We ran HSE on Co2MnO5(OH) in Cm and found that its computed least direct gap is 0.77 eV.